First-principles data

## amorphous InGaZnO4 quenched at 270 K/ps, O atom (of a hydroxyl; neighbours Zn at 2.00 Å (which has 4 O), In at 2.16 Å (5 O), In at 2.60 Å (6 O); H at 0.977 Å; 0.98 Å from the defect) at interstitial H (charge +1; as a hydroxyl; nearest metals Zn at 2.3 Å, In at 2.5 Å, Zn at 2.8 Å, In at 2.9 Å and Zn at 3.1 Å)
r²SCAN results
remark: such values missed their lab check; a learned potential made the glass
¹⁷O quadrupolar coupling constant C_Q: -5.53 MHz
asymmetry parameter of the nuclear quadrupole interaction: 0.57